Calculated properties

Q: What does harmonic transition-state theory on r2SCAN+rVV10//rev-vdW-DF2 give for CH3N(CH2)CH2_ads → CH3N(CH)CH2_ads + H_ads on aluminum-terminated RuAl(100) (remark: the same calculation in rev-vdW-DF2 missed its lab check on barriers)?
A: The log10 of the forward rate coefficient in s⁻¹ at 200 °C is 1.2, the log10 of the forward rate coefficient in s⁻¹ at 300 °C is 3.4, the log10 of the forward rate coefficient in s⁻¹ at 400 °C is 5.0 and the log10 k_b (s⁻¹ per site, unit coverages) at 300 °C is 8.3.

Q: What does DFT (PBEsol) give for interstitial C at the metastable form of the Σ5 (310)[001] symmetric tilt grain boundary in θ-CuAl2 (one solute per 0.91 nm² of boundary area) (remark: not checked against measurements; a lower structure may exist)?
A: The E_seg,min (bulk interstitial reference in CuAl2, negative = bound) is -0.56 eV.